Simulation summary

We ran DFT-HSE06 on SnIn2Br2I2(010) (space group C2/m, #12) (10.8 Å thick) and found that its computed bandgap energy is 1.6 eV.
When I substituting for S in NaLiH2S2 (space group C2) (1 in 8) is calculated with PBEsol+D3 (remark: doubtful: the result may have an error that comes from the set-up or the analysis), the highest spin magnetic moment among all atomic sites is 0.115 μB.